DFT results

DFT (PBEsol) gives the (010) surface plane of CrRh2 (No. 63) (slab thickness = 13.7 Å) an E_vac − E_F of 5.11 eV.
r2SCAN meta-GGA predicts that the (110) surface of Ti2Fe (I4/mmm) (8.3 Å film) has an E_vac − E_F of 4.12 eV.
optPBE-vdW predicts that the (001) surface plane of BaGeNi (No. 64) (slab thickness = 11.6 Å) (remark: doubtful: it includes the strain energy of another functional's geometry) has a surface formation energy of 1.05 J/m².
HSE06 hybrid DFT predicts that a neutral Si-on-Al antisite in YAlSi (I41md) (30-atom cell) has a density of electronic states g(E) within roughly 0.4 eV on either side of the Fermi level of 0.261 states/eV per atom.
r2SCAN meta-GGA gives CGeTi3 (No. 63) an average volume per atom of 13.8 Å³/atom.
DFT (PBEsol) gives the (001) surface plane of GeMnNi (No. 62) (slab thickness = 3.5 Å) a surface formation energy of 1.87 J/m².
N12-SX predicts that the (110) surface plane of BaHgKSb (No. 216) (slab thickness = 14.4 Å) has a calculated minimum direct band gap of 1.054 eV.
r2SCAN meta-GGA gives the (001) surface plane of Br4HgTl2 (No. 12) (slab thickness = 14.8 Å) an IP of 6.04 eV.
r2SCAN meta-GGA predicts that the (100) surface plane of Al3IrLa (No. 107) (slab thickness = 8.6 Å) has a surface formation energy of 1.37 J/m².
mBEEF gives O8Ru3Ti (No. 10) a density of electronic states g(E) within roughly 0.4 eV on either side of the Fermi level of 0.547 states/eV per atom.
r2SCAN+rVV10 predicts that the (11-20) surface of CoCu2 (P-6m2) (7.4 Å film) has a density of electronic states g(E) within roughly 0.2 eV on either side of the Fermi level of 0.477 states/eV per atom and a highest spin moment of any atom of 2.070 μ_B.
N12 predicts that a neutral tantalum interstitial in MoNb2P5Ta2 (No. 187) (30-atom host supercell, chemical potentials taken from the elemental phases) (remark: doubtful: it includes the strain energy of another functional's geometry) has a ΔE_f of 6.10 eV.
HSE06+D3(BJ) predicts that a neutral Te vacancy in ZnTe (R-3m) (28-atom cell, Te-rich) has a ΔE_f of 2.72 eV.
WC gives Co2NiPd2Si10 (No. 71) (remark: doubtful: it includes the strain energy of another functional's geometry) a formation energy per atom of -0.42 eV atom⁻¹.
r2SCAN+D3(BJ) predicts that the (010) surface plane of AgBiSe3Sr (No. 11) (slab thickness = 10.4 Å) has an electron affinity of 3.90 eV.
DFT (PBEsol) predicts that Al2SiSe (I-42d) has a Θ_D (elastic) of 383.2 K.
DFT (PBEsol) gives the (110) surface plane of Mo3Ta (No. 225) (slab thickness = 13.4 Å) a calculated band gap of 0.00 eV.
DFT (PBEsol) gives Bi3Pd4 (No. 139) (remark: without LO-TO splitting) an ω_max(Γ) of 139 1/cm.
r2SCAN meta-GGA gives a neutral vacancy on the oxygen sublattice (3-fold site) in BaCu2O3 (No. 65) (36-atom host supercell, chemical potentials taken from the elemental phases) a ΔE_f of 1.91 eV.
rev-vdW-DF2 predicts that the (10-10) surface of Mg3PdGa2Al3 (P-62m) (5.9 Å film) has a density of electronic states g(E) within roughly 0.2 eV on either side of the Fermi level of 0.461 states/eV per atom.
HSE06 hybrid DFT gives a neutral aluminum antisite on the ruthenium site in AlCoRhRu (No. 156) (36-atom supercell) (remark: doubtful) a total spin magnetic moment of the cell of 25.92 μ_B.
OFR2 predicts that a substitutional iridium impurity at the cobalt site in CaF2-type cobalt disilicide (1/8 substitution) (remark: doubtful: it includes the strain energy of another functional's geometry) has a substitutional energy of 0.15 eV.
r2SCAN meta-GGA predicts that Hf3N4Ta (No. 25) has a length of lattice vector a of 3.090 Å, a cell parameter along the b axis of 5.466 Å and a c lattice constant of 5.362 Å.
HSE12 gives an isolated sheet of Hf3S2SeTe3 (remark: doubtful) an IP of 5.28 eV.
DFT (PBEsol) predicts that Ru substituting for Mo in MoP (P-6m2) (1 in 27) (remark: doubtful) has a substitutional energy of 0.93 eV.
DFT (PBEsol) predicts that a neutral iridium antisite on the zinc site (next to 4 Ir and 8 Zn) in Au2IrZn5 (No. 12) (32-atom supercell) has a density of electronic states g(E) within roughly 0.4 eV on either side of the Fermi level of 0.280 states/eV per atom.
DFT (PBEsol) gives NTaV (No. 156) a density of electronic states g(E) within roughly 0.4 eV on either side of the Fermi level of 0.504 states/eV per atom.
DFT (PBEsol) predicts that CoNi5Pd2 (No. 12) has a net magnetic moment μ of 0.68 μ_B/atom.
DFT-LDA gives the (0001) surface plane of Co (cobalt) (No. 191) (slab thickness = 5.6 Å) a density of electronic states g(E) within roughly 0.2 eV on either side of the Fermi level of 1.277 states/eV per atom, a spin polarisation of the electronic states near the Fermi level of -56.32 % and a highest spin moment of any atom of 1.908 μ_B.
HSE06 hybrid DFT gives Ca3MnN3 (No. 63) a calculated maximum gap around the Fermi energy of 1.524 eV, a calculated highest occupied to lowest unoccupied eigenvalue gap of 1.524 eV and a highest spin moment of any atom of 1.857 μ_B.
DFT (PBEsol) gives the (010) surface plane of AlCr (No. 62) (slab thickness = 4.1 Å) (remark: doubtful) a net magnetic moment μ of 0.06 μ_B/atom.
DFT (PBEsol) predicts that stannite Cu2GeHgS4 (No. 121) has a formation energy per atom of -0.35 eV atom⁻¹.